DFT results

crystal, space group, system, method, remark, result
hexagonal Re, "P63/mmc, #194", "isolated 0.45 nm thick (0001) slab, 2-monolayer film, J ∥ [11-20], 300 K", PBEsol + non-self-consistent spin-orbit coupling on rescaled r²SCAN geometries, not checked against measurements, ballistic conductance per width 8.53 G₀/nm; ballistic conductance per cross-sectional area 1.49 ×10¹⁵ S/m²; ratio to the bulk's ballistic conductance per area 1.53; ratio to the bulk's conductivity (at the same constant relaxation time) 1.39
orthorhombic TiSi2, "Cmcm, #63", "isolated 1.58 nm thick (010) slab, 11 atomic planes, Si termination top and bottom, bulk-truncated d12(Si–Ti) = 1.99 Å, 300 K, I ∥ [100]", RPBE on rescaled r²SCAN geometries, not checked against measurements, ballistic conductance per width (Fermi level shifted by -0.2 eV) 13.2 G₀/nm; ballistic conductance per width (Fermi level shifted by -0.1 eV) 11.9 G₀/nm; ballistic conductance per width (Fermi level shifted by +0.1 eV) 9.74 G₀/nm; ballistic conductance per width (Fermi level shifted by +0.2 eV) 9.69 G₀/nm
cubic Mo3Si, "Pm-3n, #223", "isolated 1.41 nm thick (100) slab, 11-atomic-layer slab, Mo/Si termination on both surfaces, T = 300 K, transport along the higher-conductivity in-plane <100> direction", RPBE on rescaled r²SCAN geometries, not checked against measurements, ballistic conductance per width (Fermi level shifted by -0.2 eV) 11.0 G₀/nm; ballistic conductance per width (Fermi level shifted by -0.1 eV) 12.5 G₀/nm; ballistic conductance per width (Fermi level shifted by +0.1 eV) 13.0 G₀/nm; ballistic conductance per width (Fermi level shifted by +0.2 eV) 12.9 G₀/nm
tetragonal CuAl2, "I4/mcm, #140", "isolated 0.8 nm thick (100) slab, 8 atomic planes, both surfaces truncated at the Al plane 1.09 Å above the next Al plane, ordered array of 3.5 Cl adatoms per nm² on the upper surface, current in the [010] direction at 300 K", RPBE on rescaled r²SCAN geometries, not checked against measurements, ballistic conductance per width (Fermi level shifted by -0.2 eV) 7.32 G₀/nm; ballistic conductance per width (Fermi level shifted by -0.1 eV) 7.61 G₀/nm; ballistic conductance per width (Fermi level shifted by +0.1 eV) 7.77 G₀/nm; ballistic conductance per width (Fermi level shifted by +0.2 eV) 7.52 G₀/nm
Pt, Fm-3m, "free-standing 0.68 nm thick (111) film, 3 atomic layers, with 7.5 N atoms/nm² adsorbed in an ordered layer on the top face, 300 K, current along [10-1]", r²SCAN on rescaled PBEsol geometries, not checked against measurements, ballistic conductance per width (Fermi level shifted by -0.2 eV) 10.3 G₀/nm; ballistic conductance per width (Fermi level shifted by -0.1 eV) 9.64 G₀/nm; ballistic conductance per width (Fermi level shifted by +0.1 eV) 7.69 G₀/nm; ballistic conductance per width (Fermi level shifted by +0.2 eV) 7.49 G₀/nm
tetragonal Ta2Si, "I4/mcm, #140", "isolated 1.16 nm thick (110) slab, 11 atomic planes, Ta termination top and bottom, bulk-truncated d12(Ta–Si) = 0.75 Å, 300 K, I ∥ [001]", PBEsol on rescaled r²SCAN geometries, not checked against measurements, ballistic conductance per width 10.3 G₀/nm; ballistic conductance per cross-sectional area 0.692 ×10¹⁵ S/m²; ratio to the bulk's ballistic conductance per area 1.38; ratio to the bulk's conductivity (at the same constant relaxation time) 1.17
trigonal Pt2Al3, "P-3m1, #164", "isolated 0.63 nm thick (01-12) slab, 9-monolayer film, J ∥ [01-1-1], 300 K", DFT-r2SCAN, not checked against measurements, ballistic conductance per width 3.21 G₀/nm; ballistic conductance per cross-sectional area 0.392 ×10¹⁵ S/m²; ratio to the bulk's ballistic conductance per area 0.891; ratio to the bulk's conductivity (at the same constant relaxation time) 0.416
Pd2Al3, P-3m1, "free-standing 1.03 nm thick (0001) film, 10 atomic layers, both faces Al-terminated and cut 1.02 Å above the next Pd layer, 300 K, current along [1-100]", PBEsol on rescaled r²SCAN geometries, not checked against measurements, ballistic conductance per width (Fermi level shifted by -0.2 eV) 8.02 G₀/nm; ballistic conductance per width (Fermi level shifted by -0.1 eV) 7.06 G₀/nm; ballistic conductance per width (Fermi level shifted by +0.1 eV) 7.07 G₀/nm; ballistic conductance per width (Fermi level shifted by +0.2 eV) 7.08 G₀/nm